Ag4SnSe5 (silver tin selenide) (I4/m), neutral Ag on the Sn site (AgSn), 40 atoms per supercell, pure elements as reference
functional: r²SCAN
defect formation enthalpy ΔHf: 1.27 eV

ordered Zr0.5Ti0.5N (P-3m1), neutral vacant Zr site (VZr) (site 1 of 2), 48 atoms per supercell, pure elements as reference
functional: PBEsol
defect formation enthalpy ΔHf: 3.40 eV

ScGe2 (scandium germanide) (C2/c), Si on the Ge site (SiGe) (site 2 of 3), substituted fraction x = 1/32
functional: r2SCAN+SOC
remark: doubtful: it includes the strain energy of another functional's geometry
substitution energy: 0.17 eV

InGa3Al3N7 (indium gallium aluminum nitride) (R3m), neutral vacant N site (VN) (site 2 of 7), 42 atoms per supercell, pure elements as reference
functional: N12
remark: doubtful: it includes the strain energy of another functional's geometry
defect formation enthalpy ΔHf: 2.83 eV

MgLaCu2Al (I-4m2), (100) surface, 6.2 Å film
functional: r2SCAN+SOC
surface energy γ: 1.17 J m⁻²

Bi1 Ge1 Te3 (P-31m), 2D sheet, 3L
functional: r2SCAN+D3(BJ)-ATM
electron affinity (EA): 4.31 eV

C15 TiCo2, Ca on the Co site (CaCo), substituted fraction x = 1/16
functional: r2SCAN+rVV10
remark: doubtful: it includes the strain energy of another functional's geometry
substitution energy: 4.15 eV

popovite (Cu5As2O10), neutral Cu on the As site (CuAs), cell size N_atoms = 34
functional: r²SCAN
total spin moment per cell: 7.991 μ_B
largest atomic spin magnetic moment: 0.746 μ_B

Na3CoO2 (P42/mnm), (100) surface, 13.9 Å film
functional: LDA
electron affinity (EA): 1.97 eV

intermetallic CrRh (P4/mmm), Co on the Rh site (CoRh), substituted fraction x = 1/16
functional: r²SCAN
density of states N(E) averaged over approximately EF ± 0.4 eV: 0.962 states/eV per atom

intermetallic Rh3Pt7, thin (100)-oriented layer, thickness ≈ 14 Å, indexed as {110} in the underlying cubic cell
functional: PBEsol
a-axis lattice constant: 3.879 angstrom
lattice constant b: 5.480 angstrom
average nearest-neighbor distance: 2.668 angstrom
height difference Δz between the highest and lowest atoms: 12.08 angstrom

ordered ZnS0.6Se0.4 (Imm2)
functional: PET-MAD-S 1.6 (machine-learned potential)
ΔHf: -0.96 eV per atom

Ba2MgGe2O7 (P-421m), In substituting for Ge, 1 in 4
functional: HSE06
calculated maximum gap around the Fermi energy: 3.820 eV
calculated gap between the highest occupied and lowest unoccupied levels: 0.629 eV
total spin moment per cell: 1 μ_B
largest atomic spin magnetic moment: 0.610 μ_B

MgNb4O10 (magnesium niobium oxide) (P1), Ti on the Nb site (TiNb) (site 4 of 4), substituted fraction x = 1/8
functional: WC
remark: doubtful: it includes the strain energy of another functional's geometry
substitution energy: -1.07 eV

CaCuAs (calcium copper arsenide) (P-6m2), (11-20) face, 6.1-Å-thick slab
functional: PBEsol
surface energy γ: 1.15 J m⁻²

BeCdO2 (beryllium cadmium oxide) (I-42d), (110) face, 9.8-Å-thick slab
functional: HSE03
E_vac − E_VBM: 6.57 eV